Computed values

| formula | space group | system | functional | remark | result | experiment |
|---|---|---|---|---|---|---|
| ordered Mg0.5Zn0.5WO4 | P2 | biaxial ε_∥ = -1%, (001) plane | DFT (PBE) | - | longest center-to-vertex distance in the Mg coordination polyhedron 2.149 Å; relative change in the (001) interplanar spacing 0.740 % | - |
| lanthanum scandate | P3m1 | - | rSCAN | - | electron effective mass 1.03 m₀ | - |
| ordered Zr0.5Ti0.5Se2 | P-4m2 | lattice parameters set to ZrSnSe4 values | DFT (PBEsol) | - | average nearest-neighbor distance ⟨d_NN⟩ 2.640 Å; average Ti-site bond length (4 nearest neighbors) 2.611 Å | - |
| CoPt2RuSi4 | Pm | - | DFT (PBE) | - | ρ 9.798 g cm⁻³; average nearest-neighbor distance ⟨d_NN⟩ 2.384 Å; lattice parameter a 5.476 Å; lattice parameter b 3.312 Å; c-axis lattice parameter 6.192 Å; ∠(a, c) of the conventional cell 90.38 ° | - |
| ordered W0.375Mo0.625N | C2/m | +2% strain along [001], no Poisson relaxation | r2SCAN meta-GGA | - | density of states N(E) averaged over approximately E_F ± 0.4 eV 0.424 states/eV per atom; strain energy 6.712 meV atom⁻¹; longitudinal stress in uniaxial tension (+) or compression (−) 10.48 GPa | - |
| ordered Hf0.25Ti0.75Si | P2_1/m | biaxial ε_∥ = -1.5%, (001) plane | MACE-MPA-0 (machine-learned potential) | - | atomic volume 15.1 Å³/atom | - |
| Zr3Ag | Pm-3m | -1.5% biaxial strain in the (001) plane, other dimensions held | EAM (force field) | without LO-TO splitting | highest Γ-point phonon frequency 211 cm^-1 | - |
| ordered Ga1.5Al0.5O3 | Cm | ε_[010] = +1%, uniaxial | DFT (PBEsol) | - | atomic volume 10.4 Å³/atom | - |
| HfSeTe | - | free-standing 2D crystal, under an in-plane biaxial strain of +3% | MACE-MPA-0 (machine-learned potential) | - | strain energy 15.00 meV atom⁻¹; avg. in-plane σ_2D (tension > 0) 1.743 N/m | - |
| graphite (carbon) | P6_3/mmc | strained +2.25% in shear between [1-100] and [11-20] | GFN1-xTB (tight binding) | without LO-TO splitting | highest Γ-point phonon frequency 1513 cm^-1 | unstrained C (graphite, P63/mmc): highest zone-centre phonon = 1588 cm⁻¹ (E1u infrared-active mode, infrared spectroscopy) |
| CaO6Zn5 | Cm | - | MACE-MPA-0 (machine-learned potential) | - | G_H 28.83 GPa; E_Hill 79.66 GPa | - |
| Nb5Mn4P4 | I4/m | - | DFT (PBE) | - | lattice parameter a 9.927 Å; c-axis lattice parameter 3.582 Å | - |
| Bi2DyIO4 | P4/mmm | - | rSCAN | - | net magnetization 0.62 Bohr magnetons per atom | - |
| BaO6PbTi2 | Amm2 | under 9 GPa | HSE06 hybrid DFT | - | theoretical direct band gap 3.282 eV | - |
| ordered PdNiGe0.5Si1.5 | Pm | - | MACE-MPA-0 (machine-learned potential) | - | bulk modulus 150 GPa | - |
| InO3Sc | Cm | - | SevenNet-l3i5 (machine-learned potential) | - | G_H 39.02 GPa; E_Hill 106.6 GPa; Poisson's ratio from the Hill-averaged bulk and shear moduli 0.366; longitudinal wave velocity of the polycrystalline aggregate 5.911 km s⁻¹; aggregate shear-wave velocity V_S 2.718 km s⁻¹; Debye temperature from elastic constants 387.1 K | - |
| PdRuSi4 | R-3m | biaxial ε_∥ = -1%, (0001) plane | DFT (PBE) | - | atomic volume 15.5 Å³/atom | - |
| SnGe7S2Se6 | Pm | - | rev-vdW-DF2 | - | formation energy -0.31 eV/atom | - |
| AlGa4N6Sc | Cm | - | DFT (PBE) | - | formation energy -0.77 eV/atom | - |
| PbCdSnTe3 | Cm | +3% uniaxial strain along [100] | DFT (PBEsol) | - | strain energy 5.990 meV atom⁻¹; longitudinal stress in uniaxial tension (+) or compression (−) 1.743 GPa | - |
| BiNiO6V | Cc | - | DFT (PBEsol) | - | net magnetization 0.22 Bohr magnetons per atom | - |
| beta-LiO2Rh | - | - | revPBE | - | softest optical mode frequency at q = 0 (negative if unstable) 166.0 cm^-1 | - |
| CsKO | F-43m | - | r2SCAN meta-GGA | - | directionally averaged hole effective mass (harmonic mean) 2.220 m₀ | - |
| AgAlLi4Sn2 | C2/m | - | revPBE | - | density of states N(E) averaged over approximately E_F ± 0.2 eV 0.298 states/eV per atom | - |